Simulation summary

formula & case & theory & remark & net Mo growth per cycle (300 °C) [atoms/nm²] & net Mo growth per cycle (400 °C) [atoms/nm²] \\
\hline
thermal atomic layer deposition of Mo on Mo(110) using Mo((CH$_3$)$_3$CN)2(N(CH$_3$)$_2$)2 followed by N$_2$H$_4$ & doses: 10 Pa for 2 s then 100 Pa for 10 s, with 5 s purges & a mean-field microkinetic model on RPBE//rev-vdW-DF2 (worse than guessing on published processes) & this model missed its lab check; the model has no sink for the precursor's carbon, so any that stays limits growth; saturation is unsure, as dense layers rebuild the surface; no growth of Mo; that may be false, as this functional puts deposition too far uphill & 0.00 & 0.00 \\